First-principles data

SiH<sub>2</sub>N(CH<sub>3</sub>)<sub>2</sub>(ads) → SiHN(CH<sub>3</sub>)<sub>2</sub>(ads) + H(ads) on Si-terminated PtSi(011) (axes b < a < c) by harmonic transition-state theory on r²SCAN+rVV10//rev-vdW-DF2 (remark: the same calculation in rev-vdW-DF2 missed its lab check on barriers) -> decadic logarithm of the forward rate coefficient in s⁻¹ at 200 °C 3.1, decadic logarithm of the forward rate coefficient in s⁻¹ at 300 °C 4.9, decadic logarithm of the forward rate coefficient in s⁻¹ at 400 °C 6.2, log10 of the reverse rate constant in s⁻¹ at 300 °C, per site at unit coverages 0.2
CH<sub>3</sub>OH adsorbed on NiAl(110) exposing both Al and Ni atoms by detailed balance with unit sticking on r²SCAN+rVV10//rev-vdW-DF2 (remark: the same calculation in rev-vdW-DF2 missed its lab check on binding energies) -> log10 of the desorption rate constant in s⁻¹ at 200 °C 7.9, log10 of the desorption rate constant in s⁻¹ at 300 °C 9.2, log10 of the desorption rate constant in s⁻¹ at 400 °C 10.1
gaseous InF(NH2), name: amidofluoroindium by binary-encounter-Bethe (BEB) theory on Hartree-Fock orbitals with an ωB97M-V threshold (remark: not checked against measurements) -> total ionisation cross section σ<sub>ion</sub> for 70 eV electrons 7.11 Å², total ionisation cross section σ<sub>ion</sub> for 100 eV electrons 7.25 Å², total ionisation cross section σ<sub>ion</sub> for 200 eV electrons 6.30 Å², total ionisation cross section σ<sub>ion</sub> for 500 eV electrons 4.04 Å², total ionisation cross section σ<sub>ion</sub> for 1000 eV electrons 2.55 Å²
cubic boron nitride, complex formed by a N monovacancy and a B monovacancy, charge +2, spin 1, about C3v symmetry, nucleus: B with 4 N at 1.52 to 1.58 Å, 1.52 Å from the atom with the most spin, mean of 6 alike by HSE06 (remark: the sign means little, as η is near 1) -> boron-11 quadrupole coupling constant (QCC) -0.54 MHz, EFG asymmetry parameter η 0.97